Calculated properties

bare (0001)-oriented ruthenium surface, surface Ru atom (bonded to 9 Ru, and to Cl and Al of the adsorbate; level with the adsorbate-free surface's top heavy atom) beside intact adsorbed AlMe2Cl, θ = 0.99 nm⁻² by r2SCAN on r2SCAN+rVV10 geometries (remark: at best metastable, as a reacted form is lower) -> net Bader charge of the ruthenium atom in the ground state -0.11 e, Bader charge of Ru with the core hole (hole charge included) -0.35 e